The reaction O-[C3H9Si]* + MoCl5 → O-MoCl4* + [C3H9Si]Cl at a full inhibitor layer of (dimethylamino)trimethylsilane (bound by SiMe3(NMe2) + H* → SiC3H9* + C2H7N; 3.4 per nm²), less one molecule per cell, on dimerized Si(100)-(2×1) slab bearing one OH per dimer along one side of the row and one H per dimer along the other (surface cell area 1.18 nm², p = 10 Pa) was studied in transition-state theory on HSE06-D3(BJ)//r2SCAN+rVV10 (remark: not checked against measurements; an electron may have moved between the precursor and the surface; an unconfirmed saddle; its electronic state is in doubt; with estimated vibrations), where its log10 of the rate constant from the adsorbed state in s⁻¹ at 400 °C equals -4.7. The reaction [C8H11O2Si]* + Mo(CO)6 → [C8H11O2Si]Mo(CO)5* + CO at a full inhibitor layer of trimethoxy(phenyl)silane (bound by SiPh(OMe)3 + H* → SiC8H11O2* + CH4O; 1.8 per nm²) on a-Al₂O₃ with a surface OH coverage of 7.2 per nm² (in-plane cell area 1.11 nm²) was studied in r2SCAN+rVV10 (remark: one patch of a glass that a learned potential made; the slab has a lower form), where its interatomic distance between the reacting molybdenum and oxygen atoms at the transition state equals 2.79 angstrom and its interatomic distance between the reacting molybdenum and carbon atoms at the transition state equals 2.85 angstrom. Within transition-state theory on r2SCAN+rVV10, the reaction Mo(NMe2)4 → C8H23MoN4* + H* (by C-H scission; Mo(NMe2)4 = tetrakis(dimethylamido)molybdenum) at a full inhibitor layer of butanethiol (bound by BuSH → C4H9S* + ½ H2; 6.1 per nm²), less one molecule per cell, on clean (110) surface of tungsten (surface cell area 1.48 nm², p = 10 Pa) (remark: not checked against measurements; from a constrained structure, not a true saddle; the reference layer relaxed to a lower form; with estimated vibrations) is found to have an activation energy for reaction out of the adsorbed state from the Arrhenius equation at 250 °C of 3.95 eV, a base-10 logarithm of the Arrhenius A factor for reaction from the adsorbed precursor state in s⁻¹ at 250 °C of 8.6, a log10 of the rate constant from the adsorbed state in s⁻¹ at 250 °C of -29.4 and a log10 of the reaction probability at 250 °C of -43.6. The reaction O-H* + HfCl4 → O-HfCl3* + HCl at a full inhibitor layer of (dimethylamino)trimethylsilane (bound by SiMe3(NMe2) + H* → SiC3H9* + C2H7N; 2.8 per nm²), less one molecule per cell, on wurtzite CoO(0001) with 5.7 bridging OH per nm² (a model of cobalt's native oxide) (1.40 nm² cell, gas at 10 Pa) was studied in transition-state theory on rev-vdW-DF2//r2SCAN+rVV10 (remark: not checked against measurements; from a constrained structure, not a true saddle; the products lie above the transition state; this method nearly closes the oxide's gap; with estimated vibrations), where its activation energy for reaction out of the adsorbed state from the Arrhenius equation at 250 °C equals 0.89 eV, its log10 of the rate constant from the adsorbed state in s⁻¹ at 250 °C equals 4.6 and its log10 of the reaction probability at 250 °C equals 0.0.